Calculated properties

r2SCAN+rVV10 gives the reaction Al(N2H4)2* + 3 F* → Al vacancy + AlF3(N2H4)2(g) at a top Al atom (originally bonded to 6 F) on α-AlF3(01-12) at its sixfold site (1.92 nm² cell) (remark: not checked against measurements; a state may be metastable) an energy required for desorption of the etch product of 5.41 eV.

PBEsol ΔSCF on r2SCAN+rVV10 geometries gives an N atom (in C6H18HfN3; bonded to 2 C and Hf) of reacted Hf(NMe2)4 (split into C6H18HfN3 (on O and Ti) and C2H6N (on Ti)) on pristine rutile TiO2(110) (surface coverage 0.87 nm⁻²) (remark: its lab check passed, but had no case like this; other products may be lower) a N 1s core-level binding energy (CLBE, from the surface's pre-adsorption vacuum level, aligned to one measured peak) of 403.91 eV.

PBEsol at r2SCAN's lattice predicts that the N-Y pair (N_O–Y_Hf) in orthorhombic HfO2 (hafnium dioxide) in Pca21, No. 29 (charge +2, at a 3-fold site of O, C1 symmetry, local vibrational mode: the only one) (remark: its lab check passed, but had no case like this) has a wave number within the harmonic approximation of 936 cm-1.

r2SCAN+rVV10 predicts that the band of the antisymmetric C-H stretch of CH3 bonded to C (4 modes per cell) at the reacting site before the step ZnEt* → Zn* + Et* (earlier: ZnEt2 dissociates at its bond to Et) on adsorbate-free Ru(0001) (simulation cell of 1.0 nm²) (remark: such values missed their lab check in r2SCAN+rVV10) has a harmonic freq. (intensity-weighted avg.) of 3045 cm-1, an anharmonicity-corrected wavenumber (Morse model) of 2912 cm-1 and a harmonic wavenumber with deuterium substituted for hydrogen of 2253 cm-1.

harmonic transition-state theory on rev-vdW-DF2 gives the reaction TiBr4* → TiBr3* + Br* on Al-terminated γ-TiAl(110) precovered with 8.8 CH3 per nm² (1.37 nm² cell) (remark: this method missed its lab check on clean surfaces' barriers; the surface itself rearranges; the layer rearranges into a lower form than its reference; counts from the reactant's rearranged layer; the top may be too high, as its layer is in a higher form than the reactant's; the search may have missed a lower arrangement of the layer; may include a further rebuilding of the surface; the layer is metastable; only an estimate, as no saddle converged; may be too fast, as any rise to the separated fragments isn't counted) a log10 of the forward rate coefficient in s⁻¹ at 200 °C of 1.4, a log10 of the forward rate coefficient in s⁻¹ at 300 °C of 3.3 and a log10 of the forward rate coefficient in s⁻¹ at 400 °C of 4.5.

LAK on r2SCAN geometries gives a Ga atom (bonded to 5 O; 3.42 Å from the defect) at interstitial H (charge -1; as H on metal; nearest metals Ga at 1.7 Å, Ga at 1.8 Å, Ga at 2.6 Å, Ga at 2.9 Å and Ga at 3.2 Å) in amorphous Ga2O3 (remark: such values missed their lab check; a learned potential made the glass; usually not the lowest form at this charge) a C_Q(⁷¹Ga) of 18.2 MHz.

binary-encounter-Bethe (BEB) theory on G0W0 levels//ωB97X-D3(BJ) predicts that gaseous TeO2(OH)2 (name: dihydroxodioxotellurium) (remark: this method missed its lab check) has a maximum total ionisation cross section by electron impact of 10.6 Å².

PBEsol ΔSCF on r2SCAN+rVV10 geometries predicts that an O atom (in OH; bonded to H, and to In of the surface) of the adsorbed product of the step H2O → OH* + H* (H2O dissociates at a bond to H) on bare InAs(110) (coverage 0.64 per nm²) (remark: its lab check passed, but had no case like this; the product may have lower forms) has an O 1s core-level binding energy (CLBE, from the surface's pre-adsorption vacuum level, aligned to one measured peak) of 534.54 eV.

r2SCAN-D4/SMD//B3LYP-D4 predicts that the aqueous cleavage of the Si-O bond of Si(C(CH3)3)(CH3)2-OSiH3 (a cluster model of a silylated oxide or low-k film) by water (3 further explicit waters, in pure water, direct path with no adduct) (remark: this method missed its lab check; the change with temperature is unreliable) has a log10 of the Eyring rate constant per bond (s⁻¹) in pure water at 80 °C of -10.9 and a log10 of the Eyring rate constant per bond (s⁻¹) in pure water at 160 °C of -8.1.

optB86b-vdW on r2SCAN geometries gives a Re-on-Cu substitution in tetragonal CuAl2 (copper dialuminide) in I4/mcm, No. 140 (Δμi ≤ 0 and vacancy E_f ≥ 0 as the only bounds on the rich limits, no limits from other compounds) (remark: not checked against measurements) a dissolution energy of Re from bulk Re (Cu-rich) of 0.54 eV and a dissolution energy of Re from bulk Re (Al-rich) of 0.06 eV.

r²SCAN predicts that a Co-on-Zr substitution in orthorhombic PbZrO3 (lead zirconium oxide) in Pbam, No. 55 has a number of unpaired electrons in the +7 charge state of 2, a number of unpaired electrons in the -2 charge state of 3, a number of unpaired electrons in the -5 charge state of 0.0, a Co local moment for q = +7 (PAW sphere) of 0.99 μB and a Co local moment for q = -2 (PAW sphere) of 2.68 μB.

r²SCAN predicts that Cl interstitial migration in cubic Nb (columbium) in Im-3m, No. 229 (highest-energy TS for 3D migration, Cl neighbors: 8 Nb) has a vibrational quantum of Cl for the lower of two modes orthogonal to the reaction coordinate (rigid host) of 48 meV and a higher Cl vibrational frequency ħω normal to the jump path in a rigid host lattice of 48 meV.

r2SCAN+rVV10 on rev-vdW-DF2 geometries gives an ordered monolayer of the alkene C6H12 (C-H* + R-CH=CH2 → C-CH2CH2R*, R = butyl) on diamond(111), with one H on each top C atom (5.21 molecules per nm², 2 per cell) (remark: this kind of calculation missed its lab check; such changes were mostly too negative) a coating-induced work function change Δφ from the vacuum level shift under flat-band conditions of -0.42 eV.

r2SCAN ΔSCF on HSE06 geometries predicts that an N atom (bonded to 3 Ga at 1.84 to 1.85 Å; 0.0 Å from the defect's centre; 0.9 Å into the GaN from the interface at the N face (000-1) of GaN) at an N dangling bond (backed by three Ga) (charge -1; 0.9 Å into the GaN from the interface at the N face (000-1) of GaN) in a stack of polar-oriented GaN with Si3N4 overlayers (remark: atoms' shifts narrowly missed their lab check; one small model of the interface) has a N 1s core-level shift (CLS) from the mean binding energy inside the GaN in the absence of the defect of -1.57 eV.

transition-state theory on HSE06-D3(BJ)//r2SCAN+rVV10 predicts that the reaction Bi(CH3)3(g) → Bi(CH3)2* + CH3* (dissociative adsorption; Bi(CH3)2 goes to the Sb atom and CH3 to the Ga atom) at two bonded surface atoms (bare Ga and bare Sb) on bare GaSb(110) surface (surface supercell of 1.58 nm²) (remark: r2SCAN+rVV10 missed its lab check on barriers; a higher saddle may lie on the way) has a log rate (base 10, s⁻¹ per free site) with the gas at 1 Torr as the initial state, at 400 °C of -1.0, a log rate (base 10, s⁻¹ per free site) with the gas at 1 Torr as the initial state, at 550 °C of -0.6, a log rate (base 10, s⁻¹ per free site) with the gas at 1 Torr as the initial state, at 700 °C of -0.2, a log10[k(400 °C)/s⁻¹], starting from the adsorbed state of 3.0, a log10[k(550 °C)/s⁻¹], starting from the adsorbed state of 4.9 and a log10[k(700 °C)/s⁻¹], starting from the adsorbed state of 6.2.

r2SCAN+rVV10 on rescaled rev-vdW-DF2 geometries gives penetration of atomic phosphorus into the silicon-terminated (110) surface of Mo3Si (1.5 P/nm², most stable surface site → most stable subsurface site within the top 2.15 Å) (remark: not checked against measurements; the saddle leads to a state with a displaced host atom) an overall energy barrier without zero-point correction of 3.33 eV.

r2SCAN on HSE06 geometries predicts that the N-vacancy pair (N_P–Va_Ga) in zinc-blende gallium monophosphide (charge -2, spin 1/2, about C1 symmetry, nucleus: P with 4 Ga at 2.36 to 2.38 Å, 3.94 Å from the atom with the most spin) has a net unpaired spin inside the atomic Voronoi polyhedron of 0.027 electrons.

LAK ΔSCF on r2SCAN geometries gives an In atom (with a share of the trapped electrons; neighbours O at 2.06, 2.16 and 2.19 Å; nearest metal Ga at 2.66 Å; 1.88 Å from the defect) at an O vacancy holding one H (charge -1; as H on metal; the missing O was bonded to 1 In, 1 Ga and 1 Zn; nearest metals Ga at 1.5 Å, In at 1.9 Å, Zn at 2.4 Å, Ga at 3.4 Å and Ga at 3.6 Å) in In-Ga-Zn oxide (amorphous, 2:1:1 metal atomic ratio) (remark: not checked against measurements; a learned potential made the glass; it may ionize in a larger cell; metals trap two of the electrons, and in HSE06 such forms are almost never as stable as charge +1; without the cell's charged background, about 0.2 eV higher per unit of positive charge) an In 3d BE shift vs. mean In BE of the defect-free film of -0.53 eV.

r2SCAN+rVV10 on rev-vdW-DF2 geometries gives an ordered monolayer of the silanetriol C12H12O3Si (O-H* + R-Si(OH)3 → O-Si(OH)2R* + H2O, R = biphenyl-4-yl) on 4H-SiC(0001), with one OH on each top Si atom (remark: this kind of calculation missed its lab check; on the hexagonally stacked one of this polytype's two terraces; the silanes aren't cross-linked; at one density or more, a packing that reacted further is lower, so the layer may not last) a grafting density giving the lowest per-molecule energy (of 3.49, 4.07 and 4.88) of 3.49 molecules/nm².

r²SCAN predicts that the Ca-La pair (Ca_Al–La_Al) in alpha-aluminium oxide in R-3c, No. 167 (most favourable atomic arrangement for each defect charge) (remark: not checked against measurements) has an Ω_rel at q = 0 of 28.5 Å3.

LC-ωPBE-D3(BJ)/SMD//B3LYP-D4 gives the H3PO4-mediated splitting of the Ti–O bond in the TiF3-OSi(OH)3 cluster model of titanium silicate in aqueous media (microsolvated by 3 extra waters, 1 mol/L etchant, metal binds the entering ligand first) (remark: this method missed its lab check; the metal has fewer neighbors than in many solids, so may react far more easily than its film; the metal may hold too few waters; ωB97M-V's barriers on metals are below measured ones; forms with a further bridge, which can be much lower, were left out) a Gibbs free energy of activation ΔG‡ at 25 °C for the greatest climb from the reactants or any previously reached minimum of 47.3 kJ/mol and a log10 of the Eyring rate constant per bond (s⁻¹) at 25 °C and 1 M etchant of 4.5.

RPBE//rev-vdW-DF2 predicts that cyclo[C(CH2)CCCHCH]* → cyclo[C(CH)CCCHCH]* + H* on the Al-terminated D0_23-ZrAl3(110) surface has an activation energy (Ea) relative to the adsorbed reactant state of 1.58 eV.

optB88-vdW on rev-vdW-DF2 geometries predicts that an ordered monolayer of the phosphonic acid C18H39O3P (R-PO(OH)2 → RPO3H* + H*, R = octadecyl, H* on a surface anion) on bare tetragonal SrTiO3(001), TiO2-ended (4.95 molecules per nm², 3 per cell) (remark: this kind of calculation missed its lab check; such changes were mostly too negative) has a coating-induced work function change Δφ from the vacuum level shift under flat-band conditions of -0.84 eV.

r2SCAN on HSE06 geometries gives the C-Sc pair (C_N–Sc_Al) in wurtzite aluminium nitride (charge 0, spin 1/2, about C3v symmetry, nucleus: N with 4 Al at 1.90 to 1.93 Å, 5.13 Å from the atom with the most spin) a CQ(¹⁴N) of 0.31 MHz and a net unpaired spin inside the atomic Voronoi polyhedron of 0.004 electrons.

ωB97M-V//ωB97X-D3(BJ) predicts that the gas-phase dissociation Pt(CO)2(NMe3) → Pt(CO)(NMe3) + CO (remark: not checked against measurements) has a 0 K bond dissociation energy of 0.60 eV.

HSE predicts that the Si-O pair (Si_La–O_i) in A-lanthanum(III) oxide (charge 0, spin 1/2, about C1 symmetry, nucleus: Si with 4 O at 1.65 to 1.66 Å, part of the defect, 3.07 Å from the atom with the most spin) (remark: this charge is never the stable one; the isotropic part lacks core polarization) has a ²⁹Si isotropic hf coupling (Axx + Ayy + Azz)/3 of 16.6 MHz and an anisotropic HF interaction constant b for ²⁹Si (defined by A∥ = a + 2b) of -0.57 MHz.

LAK on r2SCAN geometries predicts that an In atom (bonded to 6 O; 2.81 Å from the defect) at an O vacancy with one H 3.8 Å away (charge -1; as H on metal; the missing O was bonded to 3 In and 1 Zn; the metals nearest to the vacant site are Zn at 1.8 Å, In at 1.8 Å, In at 2.2 Å, Zn at 2.9 Å and In at 3.2 Å) in indium zinc oxide (amorphous, 2 In per 1 Zn) (remark: such values missed their lab check, which had only other elements; a learned potential made the glass; it may ionize in a larger cell; metals trap two of the electrons, and in HSE06 such forms are almost never as stable as charge +1; the sign means little, as η is near 1) has a ¹¹⁵In NQCC (C_Q) of 254 MHz.

PBEsol on r2SCAN geometries predicts that the recoil ejection of I from the surface of Si(111) with one Si-H bond per outermost atom, of which 2.6 per nm² are converted to Si-I (I recoil perpendicular to and away from the surface, outermost site, 1 I–Si surface bond, cell area 1.15 nm², 0 K) (remark: the same calculation in r2SCAN missed its lab check on differences between elements' cohesive energies) has an unrelaxed removal energy of neutral I (all atoms fixed) of 3.33 eV.

HSE06-D3(BJ)//r2SCAN+rVV10 with a ωB97M-V cluster correction predicts that the etch step (*O)2Si(OH)2 + H2O(g) → (*O)Si(OH)3 + *OH (H2O breaking the Si-O back bond, with a neighbouring group of the surface as the proton's relay; once the site has reacted with 1 H2O) on amorphous SiO2 surface bearing 1.4 free OH groups per square nanometer (reaction site: Si, initial bonds to O: 1.61, 1.63, 1.63 and 1.64 Å, bond broken: 1.63 Å, cell area: 1.45 nm²) (remark: not checked against measurements; one patch of a glass that a learned potential made; one site of one small amorphous model; the surface is metastable, as it has a lower form) has an E_ads of the reactant (negative if bound) of -0.68 eV.

ωB97X-D3(BJ) gives the transition state of the gas-phase reaction Hf(MeCp)2(CH3)2 + Si(OH)2(OSiH3)2 → Hf(OSi(OH)(OSiH3)2)(MeCp)2(CH3) + CH4 (singlet path; second reactant: a molecular model of a geminal silanol; surface modeled: silica) an unsigned imaginary frequency νi of 320 cm-1, a Hf···H separation in the additional bonding contact between the reactants of 2.23 angstrom, a bond order (Mayer) of the additional Hf···H bonding interaction between the reactants of 0.14 and a Hirshfeld fragment charge (first reactant) of 0.05 e.

DD-RSH-CAM predicts that a Sn-on-Cd substitution in cubic ordered Mg0.75Cd0.25Te in P-43m, No. 215 (ordered alloy) (remark: spin-orbit coupling matters here, and is left out) has a (2+/+) level relative to the valence band maximum of 1.19 eV, a (2+/+) level's depth below the conduction band minimum of 2.17 eV, a (+/0) level relative to the valence band maximum of 1.60 eV, a (+/0) level's depth below the conduction band minimum of 1.76 eV, a (0/-) level relative to the valence band maximum of 3.23 eV and a (0/-) level's depth below the conduction band minimum of 0.12 eV.

DD-PBE0 on HSE06 geometries predicts that the Ca-In pair (Ca_Ga–In_Ga) in wurtzite gallium mononitride (charge +1, spin 1, about Cs symmetry, nucleus: Ga with 4 N at 1.93 to 1.96 Å, 1.96 Å from the atom with the most spin, mean of 2 alike) (remark: the isotropic part lacks core polarization) has an isotropic hyperfine parameter a(⁶⁹Ga) of -47.9 MHz and a ⁶⁹Ga anisotropic hyperfine parameter b (A∥ = a + 2b) of 1.20 MHz.